Computed values

Compound	System	Theory	Remark	Result
amorphous Ga2O3	O atom (bonded to 3 Ga; 2.31 Å from the defect) at an O vacancy holding one H (charge -1; as H on metal; the missing O was bonded to 4 Ga; nearest metals Ga at 1.9 Å, Ga at 2.1 Å, Ga at 2.2 Å, Ga at 2.3 Å and Ga at 3.2 Å)	LAK on r2SCAN geometries	such values missed their lab check; a learned potential made the glass; metals trap two of the electrons, and in HSE06 such forms are almost never as stable as charge +1	¹⁷O C_Q 4.78 MHz
single V atom on freestanding pristine monolayer TiS2 in the 1T phase	-	r2SCAN+rVV10	this method missed its lab check	E_b at the lowest-energy site, relative to the free atom (positive = bound) 4.70 eV; transition-state energy for penetration relative to the free atom -2.73 eV; energy change on moving one V atom from the bulk to its most stable site 0.21 eV; energy relative to bulk V at the transition state for passing through 2.18 eV